With LDA, we obtain for Ba2ZrNbO6 (P4/mmm) (-4.5% uniaxial strain along [001]) a density of states within about 0.2 eV of the Fermi level of 0.204 states/eV per atom.
Calculations on PbSi (Pm-3m, #221) with PBE yield a density of states within about 0.2 eV of the Fermi level of 0.613 states/eV per atom and a mean Fermi velocity of 11.94 10⁵ m/s.
Calculations on Ga2InAlSb4 (P222, #16) with r2SCAN (remark: doubtful) yield a density of states within about 0.2 eV of the Fermi level of 0.376 states/eV per atom.
Calculations on Ga2Pb2Te5 (P-3m1, #164) with rev-vdW-DF2 yield a density of states within about 0.2 eV of the Fermi level of 0.407 states/eV per atom.
With SCAN, we obtain for PtNbSi2 (Pmmm, #47) a density of states within about 0.2 eV of the Fermi level of 0.562 states/eV per atom and a mean Fermi velocity of 5.039 10⁵ m/s.
With LDA, we obtain for AlAg (Fd-3m, #227) a density of states within about 0.2 eV of the Fermi level of 0.459 states/eV per atom and a mean Fermi velocity of 8.807 10⁵ m/s.
With SCAN, we obtain for PbGe (P-3m1, #164) a density of states within about 0.2 eV of the Fermi level of 0.533 states/eV per atom and a mean Fermi velocity of 7.446 10⁵ m/s.
Calculations on SnPbO2Se (I4mm, #107) with PBE yield a density of states within about 0.2 eV of the Fermi level of 0.407 states/eV per atom.
Calculations on NbHfO4 (P-4m2, #115) (uniaxial strain ε = -1% along [001]) with PBE yield a density of states within about 0.2 eV of the Fermi level of 0.648 states/eV per atom.
With LDA, we obtain for MoSiC2 (P-4m2, #115) a density of states within about 0.2 eV of the Fermi level of 0.673 states/eV per atom and a mean Fermi velocity of 3.836 10⁵ m/s.
Calculations on CrMo2VN4 (P-3m1, #164) with LAK yield a density of states within about 0.2 eV of the Fermi level of 0.506 states/eV per atom.
Calculations on hcp Pd (P63/mmc) with rSCAN yield a density of states within about 0.2 eV of the Fermi level of 2.319 states/eV per atom and a mean Fermi velocity of 2.240 10⁵ m/s.
With PBEsol, we obtain for PdFe (R-3m) a density of states within about 0.2 eV of the Fermi level of 0.842 states/eV per atom, a mean Fermi velocity of 3.906 10⁵ m/s, a spin polarisation near the Fermi level of -66.42 % and a largest spin moment on one atom of 2.837 μB. When PdFe (CuAuI type, P4/mmm) is measured, the ordered moment is 2.85 μB (for Fe).
With r2SCAN, we obtain for Pt2GeSi (Pmc21, #26) (+3% isotropic strain within the (001) plane) a density of states within about 0.2 eV of the Fermi level of 0.271 states/eV per atom, an energy relative to the unstrained cell of 19.98 meV/atom and a mean in-plane stress, positive in tension of 6.740 GPa.
With LDA, we obtain for 1T-PtTe2 a density of states within about 0.2 eV of the Fermi level of 0.418 states/eV per atom and a mean Fermi velocity of 6.007 10⁵ m/s.
Calculations on TlAgLi2 (Fm-3m, #225) (at the lattice parameters of Li2AgSn) with r2SCAN yield a density of states within about 0.2 eV of the Fermi level of 0.288 states/eV per atom and a mean Fermi velocity of 11.46 10⁵ m/s.